Computed values

SbI2Cl [Pnma] by r2SCAN+rVV10 → modulus of rigidity 7 GPa, elastic modulus 16 GPa
K₇Ti₇SbTe₁₃ [R3, rhombohedral], double counting: fixed, bands: r2scan, kelvin: 600 by r2SCAN+DMFT at 600 K with a fixed double counting, paramagnetic → DMFT spectral gap in the paramagnetic state 0.0 eV, largest long-lived local moment of the paramagnet along a single axis from dynamical mean-field theory 0.86 Bohr magnetons, largest instantaneous local magnetic moment along one axis from DMFT 1.60 Bohr magnetons
Ca₃SiSe₅ [Pnma, orthorhombic] by r²SCAN → mass per unit volume 3.90 g/cm^3, decomposition energy (negative if stable) 129 meV per atom, energy of cohesion 4.21 eV atom⁻¹
IrSiP [Pmn21] by r²SCAN → magnetic moment per atom 0.0 μB/atom
barium yttrium indium antimonide (Ba₃YInSb₄) [P2₁2₁2₁, orthorhombic] by r²SCAN → atomic volume 39 A^3/atom
sodium lithium iron oxide (Na₃LiFe₄O₁₂) [R3, rhombohedral] by r²SCAN → modulus of rigidity 50 GPa, elastic modulus 129 GPa
gadolinium chromium nickel silicide (Gd₂CrNiSi₄) [Pmmn, orthorhombic], (103) facet by r²SCAN → surface energy 1.5 J m⁻²
ZnGa(CN₂)N [Pmc2₁, orthorhombic] by r2SCAN+rVV10 → mass per unit volume 4.53 g/cm^3, energy of cohesion 4.78 eV atom⁻¹